HSE06 run on NdSb (Fm-3m), holes finished: absolute Seebeck coefficient S(T = 900 K) at doping level N = 1e+18 cm⁻³ = -9 μV K⁻¹, absolute Seebeck coefficient S(T = 900 K) at doping level N = 1e+19 cm⁻³ = -9 μV K⁻¹, absolute Seebeck coefficient S(T = 900 K) at doping level N = 1e+20 cm⁻³ = -7 μV K⁻¹, absolute Seebeck coefficient S(T = 900 K) at doping level N = 1e+21 cm⁻³ = 22 μV K⁻¹
HSE06 + spin-orbit coupling run on Ga₅As₃S₃ (Pmm2), holes in the valence band finished: absolute Seebeck coefficient S(T = 900 K) at doping level N = 1e+18 cm⁻³ = 541 μV K⁻¹, absolute Seebeck coefficient S(T = 900 K) at doping level N = 1e+19 cm⁻³ = 343 μV K⁻¹, absolute Seebeck coefficient S(T = 900 K) at doping level N = 1e+20 cm⁻³ = 152 μV K⁻¹, absolute Seebeck coefficient S(T = 900 K) at doping level N = 1e+21 cm⁻³ = 44 μV K⁻¹
r²SCAN + spin-orbit coupling run on rubidium tetrafluoroaluminate (P4/mmm), holes in the valence band (remark: The holes are so heavy that they may hop rather than move in bands, which the calculation assumes) finished: absolute Seebeck coefficient S(T = 900 K) at doping level N = 1e+18 cm⁻³ = 906 μV K⁻¹, absolute Seebeck coefficient S(T = 900 K) at doping level N = 1e+19 cm⁻³ = 708 μV K⁻¹, absolute Seebeck coefficient S(T = 900 K) at doping level N = 1e+20 cm⁻³ = 509 μV K⁻¹, absolute Seebeck coefficient S(T = 900 K) at doping level N = 1e+21 cm⁻³ = 311 μV K⁻¹
HSE06 + spin-orbit coupling run on α-PbO (P4/nmm), holes finished: absolute Seebeck coefficient S(T = 900 K) at doping level N = 1e+18 cm⁻³ = 715 μV K⁻¹, absolute Seebeck coefficient S(T = 900 K) at doping level N = 1e+19 cm⁻³ = 516 μV K⁻¹, absolute Seebeck coefficient S(T = 900 K) at doping level N = 1e+20 cm⁻³ = 318 μV K⁻¹, absolute Seebeck coefficient S(T = 900 K) at doping level N = 1e+21 cm⁻³ = 125 μV K⁻¹
r²SCAN + spin-orbit coupling run on CaTaNbO₆ (P3̄1c), holes in the valence band finished: absolute Seebeck coefficient S(T = 900 K) at doping level N = 1e+18 cm⁻³ = 865 μV K⁻¹, absolute Seebeck coefficient S(T = 900 K) at doping level N = 1e+19 cm⁻³ = 666 μV K⁻¹, absolute Seebeck coefficient S(T = 900 K) at doping level N = 1e+20 cm⁻³ = 468 μV K⁻¹, absolute Seebeck coefficient S(T = 900 K) at doping level N = 1e+21 cm⁻³ = 271 μV K⁻¹
r²SCAN + spin-orbit coupling run on LaAgTeS (R3̄m), holes in the valence band finished: absolute Seebeck coefficient S(T = 900 K) at doping level N = 1e+18 cm⁻³ = 652 μV K⁻¹, absolute Seebeck coefficient S(T = 900 K) at doping level N = 1e+19 cm⁻³ = 454 μV K⁻¹, absolute Seebeck coefficient S(T = 900 K) at doping level N = 1e+20 cm⁻³ = 263 μV K⁻¹, absolute Seebeck coefficient S(T = 900 K) at doping level N = 1e+21 cm⁻³ = 123 μV K⁻¹
HSE06 + spin-orbit coupling run on CaZrV₂O₈ (I4̄m2), electrons in the conduction band finished: absolute Seebeck coefficient S(T = 900 K) at doping level N = 1e+18 cm⁻³ = -630 μV K⁻¹, absolute Seebeck coefficient S(T = 900 K) at doping level N = 1e+19 cm⁻³ = -432 μV K⁻¹, absolute Seebeck coefficient S(T = 900 K) at doping level N = 1e+20 cm⁻³ = -240 μV K⁻¹, absolute Seebeck coefficient S(T = 900 K) at doping level N = 1e+21 cm⁻³ = -85 μV K⁻¹
r²SCAN + spin-orbit coupling run on SrIrIn4 (Pmma), electrons (remark: The undoped crystal's own electrons and holes change the coefficient by 10 μV/K or more up to 10²¹ per cm³ at 300 K, up to 10²¹ at 600 K and up to 10²¹ at 900 K, and the second set's often at heavier doping and lower temperature too. Those values, of which some even have their sign reversed, hang on the overlap, and on giving electrons and holes the same relaxation time. HSE06 gives these bands no gap) finished: absolute Seebeck coefficient S(T = 900 K) at doping level N = 1e+18 cm⁻³ = 6 μV K⁻¹, absolute Seebeck coefficient S(T = 900 K) at doping level N = 1e+19 cm⁻³ = 6 μV K⁻¹, absolute Seebeck coefficient S(T = 900 K) at doping level N = 1e+20 cm⁻³ = 6 μV K⁻¹, absolute Seebeck coefficient S(T = 900 K) at doping level N = 1e+21 cm⁻³ = 8 μV K⁻¹
HSE06 + spin-orbit coupling run on ordered Ge₀.₁₈₇₅Si₀.₈₁₂₅ (P1), electrons in the conduction band finished: absolute Seebeck coefficient S(T = 900 K) at doping level N = 1e+18 cm⁻³ = -620 μV K⁻¹, absolute Seebeck coefficient S(T = 900 K) at doping level N = 1e+19 cm⁻³ = -452 μV K⁻¹, absolute Seebeck coefficient S(T = 900 K) at doping level N = 1e+20 cm⁻³ = -260 μV K⁻¹, absolute Seebeck coefficient S(T = 900 K) at doping level N = 1e+21 cm⁻³ = -100 μV K⁻¹
r²SCAN + spin-orbit coupling run on Sc₂Pt₃Si₂ (Pbam), holes in the valence band (remark: The undoped crystal's own electrons and holes change the coefficient by 10 μV/K or more up to 10²¹ per cm³ at 300 K, up to 10²¹ at 600 K and up to 10²¹ at 900 K, and the second set's often at heavier doping and lower temperature too. Those values hang on the overlap, and on giving electrons and holes the same relaxation time. HSE06 gives these bands no gap) finished: absolute Seebeck coefficient S(T = 900 K) at doping level N = 1e+18 cm⁻³ = 10 μV K⁻¹, absolute Seebeck coefficient S(T = 900 K) at doping level N = 1e+19 cm⁻³ = 10 μV K⁻¹, absolute Seebeck coefficient S(T = 900 K) at doping level N = 1e+20 cm⁻³ = 10 μV K⁻¹, absolute Seebeck coefficient S(T = 900 K) at doping level N = 1e+21 cm⁻³ = 9 μV K⁻¹
HSE06 + spin-orbit coupling run on monoclinic Sr₂CdWO₆, holes in the valence band finished: absolute Seebeck coefficient S(T = 900 K) at doping level N = 1e+18 cm⁻³ = 842 μV K⁻¹, absolute Seebeck coefficient S(T = 900 K) at doping level N = 1e+19 cm⁻³ = 643 μV K⁻¹, absolute Seebeck coefficient S(T = 900 K) at doping level N = 1e+20 cm⁻³ = 445 μV K⁻¹, absolute Seebeck coefficient S(T = 900 K) at doping level N = 1e+21 cm⁻³ = 249 μV K⁻¹
r²SCAN + spin-orbit coupling run on Ba₃YInS₆ (R3̄c), electrons in the conduction band finished: absolute Seebeck coefficient S(T = 900 K) at doping level N = 1e+18 cm⁻³ = -725 μV K⁻¹, absolute Seebeck coefficient S(T = 900 K) at doping level N = 1e+19 cm⁻³ = -527 μV K⁻¹, absolute Seebeck coefficient S(T = 900 K) at doping level N = 1e+20 cm⁻³ = -333 μV K⁻¹, absolute Seebeck coefficient S(T = 900 K) at doping level N = 1e+21 cm⁻³ = -154 μV K⁻¹
HSE06 + spin-orbit coupling run on CoSb2-type rhodium diphosphide, electrons in the conduction band finished: absolute Seebeck coefficient S(T = 900 K) at doping level N = 1e+18 cm⁻³ = 245 μV K⁻¹, absolute Seebeck coefficient S(T = 900 K) at doping level N = 1e+19 cm⁻³ = -430 μV K⁻¹, absolute Seebeck coefficient S(T = 900 K) at doping level N = 1e+20 cm⁻³ = -391 μV K⁻¹, absolute Seebeck coefficient S(T = 900 K) at doping level N = 1e+21 cm⁻³ = -203 μV K⁻¹
HSE06 + spin-orbit coupling run on Sr2Bi (I4/mmm), holes finished: absolute Seebeck coefficient S(T = 900 K) at doping level N = 1e+18 cm⁻³ = -26 μV K⁻¹, absolute Seebeck coefficient S(T = 900 K) at doping level N = 1e+19 cm⁻³ = -25 μV K⁻¹, absolute Seebeck coefficient S(T = 900 K) at doping level N = 1e+20 cm⁻³ = -13 μV K⁻¹, absolute Seebeck coefficient S(T = 900 K) at doping level N = 1e+21 cm⁻³ = 49 μV K⁻¹
r²SCAN + spin-orbit coupling run on Mg2SnF6 (P-31m), electrons finished: absolute Seebeck coefficient S(T = 900 K) at doping level N = 1e+18 cm⁻³ = -739 μV K⁻¹, absolute Seebeck coefficient S(T = 900 K) at doping level N = 1e+19 cm⁻³ = -541 μV K⁻¹, absolute Seebeck coefficient S(T = 900 K) at doping level N = 1e+20 cm⁻³ = -345 μV K⁻¹, absolute Seebeck coefficient S(T = 900 K) at doping level N = 1e+21 cm⁻³ = -162 μV K⁻¹
HSE06 run on NdCdGa (P6̄2m), holes in the valence band finished: absolute Seebeck coefficient S(T = 900 K) at doping level N = 1e+18 cm⁻³ = -25 μV K⁻¹, absolute Seebeck coefficient S(T = 900 K) at doping level N = 1e+19 cm⁻³ = -24 μV K⁻¹, absolute Seebeck coefficient S(T = 900 K) at doping level N = 1e+20 cm⁻³ = -21 μV K⁻¹, absolute Seebeck coefficient S(T = 900 K) at doping level N = 1e+21 cm⁻³ = 32 μV K⁻¹